crystal & space group & case & theory & remark & result \\
\hline
Mo & Im-3m & H-O pair (interstitial H and interstitial O), 108-site supercell & r2SCAN meta-GGA & - & H–O separation in the most stable configuration found 2.38 Å \\
gas-phase reaction Mo(CO)5 + HOSiH2OSiH2OH → MoH(OSiH2OSiH2OH)(CO)5 & - & second reactant: a molecular model of a pair of neighbouring silanols; surface modeled: silica & ωB97X-D3(BJ) & the path may end in a higher isomer of the product & separation in the product of the hydrogen and oxygen atoms whose bond was cleaved 3.66 Å; MBO(Mo–H) for the new bond in the product 0.69 \\
the reactant complex of the gas-phase protolysis Si(OCH3)3(OH) + H2O → Si(OCH3)2(OH)2 + CH3OH & - & singlet & ωB97X-D3(BJ) & - & r(H–O) for the bond made in the reaction 1.95 Å; Mayer bond order for the hydrogen–oxygen bond established in the course of the reaction 0.04 \\
intermediate of the gas-phase silylation Rh(hfac)(CO)2 + SiHCl3 → Rh(SiCl3)(CO)2 + Hhfac & - & singlet, whose only reacting bonds are the old Rh-O and the new Rh-Si; Hhfac: hexafluoroacetylacetone (enol), hfac: hexafluoroacetylacetonate & ωB97X-D3(BJ) & - & r(H–O) for the bond made in the reaction 2.56 Å; Mayer bond order for the hydrogen–oxygen bond established in the course of the reaction 0.00 \\